polar Pca2₁ phase of Hf0.5Zr0.5O2 with 6.25 cat.% Tm and compensating vacancies on 1.56% of O sites, zero stress, single Hf15Zr15Tm2O63 SQS, homogeneous polarization switching via Pbcm, O ions crossing the cation planes
functional: HSE06 on r2SCAN+rVV10 geometries
remark: 4f levels left out
theoretical bandgap (at the transition state): 4.8 eV

Hf0.5Zr0.5O2 + 6.25 at.% Ba (cation basis), orthorhombic Pbca, antipolar, with 3.12% of O sites empty to balance the dopant charge, coherent with the (111) plane of the polar phase at -2% biaxial strain, in its own most stable orientation, one SQS supercell (Hf15Zr15Ba2O62)
functional: r2SCAN+rVV10
remark: not checked against measurements
theoretical bandgap (counting any defect levels): 4.4 eV

antipolar orthorhombic (Pbca) Hf0.5Zr0.5O2 with Ga on 3.12% of the cation sites and P on 3.12% of the cation sites, stress-free, one quasi-random Hf15Zr15GaPO64 cell
functional: DFT-r2SCAN
remark: not checked against measurements
theoretical bandgap (counting any defect levels): 4.3 eV

B1 MgO in which 2 Mg atoms are replaced by Al and 2 O atoms by N, in 16 formula units, lowest arrangement found, stress-free, space group Fmmm
functional: DD-PBE0 on r2SCAN+rVV10 geometries
remark: not checked against measurements
theoretical bandgap: 6.4 eV

polar Pca2₁ phase of Hf0.5Zr0.5O2 with 6.25 cat.% Al and compensating vacancies on 1.56% of O sites, coherent with the (001) plane of the polar phase at +1% biaxial strain, in its own most stable orientation, one SQS supercell (Hf15Zr15Al2O63)
functional: HSE06 on r2SCAN+rVV10 geometries
remark: not checked against measurements
theoretical bandgap (counting any defect levels): 5.1 eV

Ca-Ti co-doped wurtzite AlN with 16.7% Ca and 16.7% Ti on the cation sites, (0001) film under -2% biaxial strain, one quasirandom Al32Ca8Ti8N48 supercell, lowest of the unconstrained polarization-reversal paths found, 48 f.u. reversed
functional: HSE06 on r2SCAN+rVV10 geometries
theoretical bandgap (at the transition state): 2.7 eV

V,N-codoped polar orthorhombic ZrO2 (Pca2₁) with V on 12.5% of cation sites and N on 6.25% of anion sites, stress-free, one Zr28V4O60N4 SQS, homogeneous ferroelectric reversal along the tetragonal-mediated path
functional: HSE06 on r2SCAN+rVV10 geometries
remark: the polar phase is strongly distorted; a more distorted form of the stress-free polar phase is lower
theoretical bandgap (at the transition state): 3.5 eV

layered hexagonal ZnO alloyed with Ca (25% of the cation sublattice), flat layers imposed, Zn36Ca12O48 SQS supercell, one configuration, coherent with wurtzite (0001) at 0% biaxial strain
functional: HSE06 on r2SCAN+rVV10 geometries
remark: this method missed its lab check
theoretical bandgap (counting any defect levels): 3.5 eV

monolayer WS2 supported on a monolayer of polar α-phase In2Se3, √7×√7 on 2×2 cells, rotated by 19°, the polar layer strained to fit, the polar layer's dipole towards WS2, which lies on its fourfold side
functional: rev-vdW-DF2 with spin-orbit coupling
remark: not checked against measurements
theoretical bandgap: 0.8 eV

two CdI2-type PbBr2 monolayers stacked antiparallel in AbC AcB stacking, atomic planes listed from the bottom, A/B/C for anions and a/b/c for cations
functional: r2SCAN+rVV10
remark: not checked against measurements
theoretical bandgap: 3.1 eV

cubic rocksalt (B1) ZnO with lithium and aluminum substituting 16.7% and 16.7% of the cations, respectively, σ = 0, single SQS configuration, Zn32Li8Al8O48
functional: DFT-r2SCAN
remark: the same calculation in HSE06 missed its lab check
theoretical bandgap (counting any defect levels): 2.3 eV

monolayer Ga2SSe2 in the α-In2Se3 structure with atomic sequence S–Ga–Se–Ga–Se from bottom to top, polar form: fourfold metal down, structure: reversed, fourfold metal up, lattice of the polar form
functional: HSE06 on r2SCAN+rVV10 geometries
remark: not checked against measurements
theoretical bandgap: 2.1 eV

WSSe/WSSe bilayer (AbA BcB, bottom layer S-W-Se, top layer Se-W-S, both read upward), under a normal load of 2 GPa, stacking sequence read from the bottom, uppercase = anion
functional: optB86b-vdW
remark: not checked against measurements
theoretical bandgap: 1.4 eV

Ce:HfO2 in the antipolar Pbca phase, 12.5 cation% Ce, coherent with the (001) plane of the polar phase at -2% biaxial strain, in its own most stable orientation, one SQS supercell (Hf28Ce4O64)
functional: HSE06 on r2SCAN+rVV10 geometries
remark: not checked against measurements
theoretical bandgap (counting any defect levels): 4.0 eV

sphalerite-type ZnO with Mn occupying 16.7% of the cation sublattice, σ = 0, single SQS configuration, Zn40Mn8O48
functional: HSE06 on r2SCAN+rVV10 geometries
remark: this method missed its lab check; an electronic state is unsure; a structure has almost no gap, so the k-mesh may be too coarse
theoretical bandgap (counting any defect levels): 1.2 eV

Al,H-codoped polar orthorhombic Hf0.5Zr0.5O2 (Pca2₁) with Al on 3.12% of cation sites and H on 1.56% of anion sites, σ = 0, single SQS configuration, Zr16Hf15AlO63H
functional: HSE06 on r2SCAN+rVV10 geometries
remark: not checked against measurements
theoretical bandgap (counting any defect levels): 5.6 eV

a (100) superlattice of anatase TiO2 and GeO2, 2 and 2 cation planes in turn, stress-free, space group Pmna
functional: DD-PBE0 on r2SCAN+rVV10 geometries
remark: not checked against measurements
theoretical bandgap: 4.5 eV

polar orthorhombic ZrO2 (space group Pca2_1) with 6.25% of the cations replaced by Ca and 12.5% by Ta, σ = 0, single SQS configuration, Zr26Ta4Ca2O64
functional: HSE06 on r2SCAN+rVV10 geometries
remark: not checked against measurements
theoretical bandgap (counting any defect levels): 5.2 eV

Hf0.5Zr0.5O2 + 12.5 at.% Sc (cation basis), orthorhombic Pbca, antipolar, with 3.12% of O sites empty to balance the dopant charge, coherent with the (111) plane of the polar phase at +2% biaxial strain, in its own most stable orientation, one SQS supercell (Hf14Zr14Sc4O62)
functional: HSE06 on r2SCAN+rVV10 geometries
remark: not checked against measurements
theoretical bandgap (counting any defect levels): 5.3 eV

wurtzite GaN with Zn on 8.33% of the cation sites and Zr on 8.33% of the cation sites, (0001) film at +2% biaxial strain, one quasi-random Ga40Zn4Zr4N48 cell
functional: HSE06 on r2SCAN+rVV10 geometries
remark: this method missed its lab check
theoretical bandgap (counting any defect levels): 2.7 eV

8-formula-unit perovskite SrZrO3 cell containing 2 Y in place of Sr and 1 vacant Sr site, configuration: lowest-energy found, stress: none, space group: Pm
functional: r2SCAN+rVV10
remark: not checked against measurements
theoretical bandgap: 4.4 eV

polar Pca2₁ phase of HfO2 with 6.25 cat.% Lu and compensating vacancies on 1.56% of O sites, (001) film under -2% biaxial strain, one quasirandom Hf30Lu2O63 supercell, lowest of the unconstrained polarization-reversal paths found, 32 f.u. reversed
functional: HSE06 on r2SCAN+rVV10 geometries
theoretical bandgap (at the transition state): 5.1 eV

antipolar orthorhombic (Pbca) Hf0.5Zr0.5O2 with Y on 6.25% of the cation sites and P on 6.25% of the cation sites, stress-free, one quasi-random Hf14Zr14Y2P2O64 cell
functional: HSE06 on r2SCAN+rVV10 geometries
remark: not checked against measurements
theoretical bandgap (counting any defect levels): 5.1 eV

antiparallel bilayer of H-WTe2 in AbA CbC stacking, atomic planes listed from the bottom, A/B/C for anions and a/b/c for cations
functional: HSE06 on r2SCAN+rVV10 geometries
remark: not checked against measurements
theoretical bandgap: 1.5 eV